Crystal	Case	Theory	Remark	TS energy vs. gas-phase reactant [eV]
CH3CH(CH3)OH* dissociating to CH3C(CH3)OH* + H* on Ru(0001) at 1.9 chd/nm²	1.59 nm² cell, chd: 1,3-cyclohexadiene	RPBE//rev-vdW-DF2	any barrier to entering the layer is left out	1.47